When a Si atom (bonded to 1 F at 1.58 Å and 3 O at 1.61 Å; bonded to the added F; 5.7 Å into the amorphous SiO2 from the interface) at a Si dangling bond (backed by three O) with added F (charge 0; 5.6 Å into the amorphous SiO2 from the interface) in a stack of nitrided SiO2/Si(001) is calculated with HSE06 hybrid DFT (remark: one small model of the interface), the q_Si (IAO, ground state) is 1.89 e.